First-principles data

Calculations on TaNbVN3 (space group Cm) with DFT-PBEsol yield a lowest Γ-point phonon frequency excluding acoustic modes (imaginary reported as negative) of 208.9 1/cm. Calculations on AgCd2InS4 (space group I-42m) with PET-MAD-S 1.6 (machine-learned potential) yield a lowest Γ-point phonon frequency excluding acoustic modes (imaginary reported as negative) of 36.72 1/cm, a directionally averaged lattice thermal conductivity κ$_{L}$ at room temperature of 1.363 W/(m·K), a lattice thermal conductivity κ$_{⊥}$ (normal to c) at room temperature of 1.391 W/(m·K), a lattice thermal conductivity parallel to c (300 K) of 1.308 W/(m·K) and an isotopically pure lattice thermal conductivity κ$_{pure}$ at room temperature, averaged over x, y and z of 1.371 W/(m·K). With DFT-PBEsol, we obtain for ordered Mg$_{0.75}$Zn$_{0.25}$O (space group P3m1) ((0001)-plane biaxial strain: -0.75%) a lowest Γ-point phonon frequency excluding acoustic modes (imaginary reported as negative) of 90.80 1/cm, a directionally averaged lattice thermal conductivity κ$_{L}$ at room temperature of 39.62 W/(m·K), a lattice thermal conductivity κ$_{⊥}$ (normal to c) at room temperature of 49.20 W/(m·K), a lattice thermal conductivity parallel to c (300 K) of 20.47 W/(m·K) and an isotopically pure lattice thermal conductivity κ$_{pure}$ at room temperature, averaged over x, y and z of 43.09 W/(m·K). With DFT (r2SCAN), we obtain for In2ZrF6 (space group C2/m) (-2% uniaxial strain along [100]) a lowest Γ-point phonon frequency excluding acoustic modes (imaginary reported as negative) of 10.24 1/cm and a long-wavelength refractive index n$_{∞}$ averaged over polarisation directions of 1.792. Calculations on PbMn$_{3}$ (space group Cmcm) with DFT-PBEsol yield a lowest Γ-point phonon frequency excluding acoustic modes (imaginary reported as negative) of 19.89 1/cm. Calculations on NiCu$_{2}$Mo (space group P4/mmm) (at the lattice parameters of MoRu$_{2}$Ni) with DFT (r2SCAN) yield a lowest Γ-point phonon frequency excluding acoustic modes (imaginary reported as negative) of 125.0 1/cm. With PET-OMAD-S (machine-learned potential), we obtain for Al$_{3}$InAs$_{2}$Sb$_{2}$ (space group R3m) ((0001)-plane biaxial strain: -1.5%) a lowest Γ-point phonon frequency excluding acoustic modes (imaginary reported as negative) of 38.04 1/cm. Calculations on Cu2ZnSiS2Se2 (space group Fmm2) (at 4 GPa) with DFT-PBEsol yield a lowest Γ-point phonon frequency excluding acoustic modes (imaginary reported as negative) of 62.50 1/cm. Calculations on BiScO$_{4}$ (space group C2/c) with DFT-PBEsol yield a lowest Γ-point phonon frequency excluding acoustic modes (imaginary reported as negative) of 77.91 1/cm. Calculations on Sc$_{2}$SbS (space group P$\bar{6}$m2) with DFT (LDA) yield a lowest Γ-point phonon frequency excluding acoustic modes (imaginary reported as negative) of 168.1 1/cm. With PET-OMAD-S (machine-learned potential), we obtain for InSc$_{2}$YN$_{4}$ (space group Cmmm) ((001)-plane biaxial strain: -0.5%) a lowest Γ-point phonon frequency excluding acoustic modes (imaginary reported as negative) of 131.4 1/cm. Calculations on Bi$_{2}$SnSe$_{2}$Te$_{2}$ (space group R3m) (+1.6% biaxial strain in (0001), no Poisson relaxation) with GFN1-xTB (tight binding) yield a lowest Γ-point phonon frequency excluding acoustic modes (imaginary reported as negative) of 27.81 1/cm. Calculations on SnNa$_{2}$GeCl$_{6}$ (space group R3) with DFT-PBEsol yield a lowest Γ-point phonon frequency excluding acoustic modes (imaginary reported as negative) of 46.86 1/cm, a mean electronic dielectric constant ε$_{∞}$ of 3.603 and a long-wavelength refractive index n$_{∞}$ averaged over polarisation directions of 1.898. Calculations on BaLi$_{4}$P$_{2}$ (space group R$\bar{3}$m) with DFT-PBEsol yield a lowest Γ-point phonon frequency excluding acoustic modes (imaginary reported as negative) of 90.00 1/cm, a mean electronic dielectric constant ε$_{∞}$ of 8.560, a directionally averaged lattice thermal conductivity κ$_{L}$ at room temperature of 3.285 W/(m·K), a lattice thermal conductivity κ$_{⊥}$ (normal to c) at room temperature of 3.604 W/(m·K), a lattice thermal conductivity parallel to c (300 K) of 2.648 W/(m·K) and an isotopically pure lattice thermal conductivity κ$_{pure}$ at room temperature, averaged over x, y and z of 3.328 W/(m·K). With DFT (r2SCAN), we obtain for MgSnAs2 (space group Pna21) a lowest Γ-point phonon frequency excluding acoustic modes (imaginary reported as negative) of 48.81 1/cm. Calculations on ordered PbSe$_{0.5}$Te$_{0.5}$ (space group P4/nmm) ((001)-plane biaxial strain: +0.8%) with PET-OMat-S (machine-learned potential) yield a lowest Γ-point phonon frequency excluding acoustic modes (imaginary reported as negative) of -46.91 1/cm.